Computed values

formula, symmetry, method, remark, enthalpy of mixing ΔH_mix from the P63/mmc end members NbB2 and NbC2 [meV/atom]
hexagonal Nb4B7C, P-6m2, LDA, doubtful: it includes the strain energy of another functional's geometry, -12.09